According to r2SCAN0, trigonal Al3NPAs (P3m1) (external pressure of 8 GPa) has a calculated lowest direct bandgap of 1.228 eV.
At the M06-SX level, monoclinic Ra2MgCaSe4 (P2/m) shows a calculated lowest direct bandgap of 2.716 eV.
At the hybrid DFT (HSE06) level, triclinic Na3InI2Cl4 (P-1) (ε_biax = +3% in the (001) plane) shows a calculated lowest direct bandgap of 3.113 eV, an energy relative to the unstrained structure of 4.129 meV per atom and an average in-plane stress (tensile positive) of 0.692 GPa.
According to GW (G₀W₀@r2SCAN), In3GaP3As (Amm2) (+1% biaxial strain in the (001) plane) has a calculated lowest direct bandgap of 1.163 eV.
At the DFT-PBEsol level, rhombohedral Ge4SSeTe2 (R3m) (ε_biax = -1.5% in the (0001) plane) shows a calculated lowest direct bandgap of 0.405 eV.
At the HSEsol level, tetragonal NaLi3Te2 (P-4m2) shows a calculated lowest direct bandgap of 3.241 eV.
According to HISS, monoclinic Ga2Al2As3Sb (C2) has a calculated lowest direct bandgap of 1.875 eV, a directionally averaged hole effective mass (harmonic mean) of 0.201 mₑ, a shear modulus (VRH average) of 46.30 GPa, an isotropic Young's modulus in the Voigt–Reuss–Hill (VRH) scheme of 115.0 GPa, a Poisson's ratio νH in the Hill approximation of 0.241 and a HV (empirical estimate) of 6.991 GPa.
According to r2SCAN0, BaMgTe2 (R-3m) has a calculated lowest direct bandgap of 3.518 eV.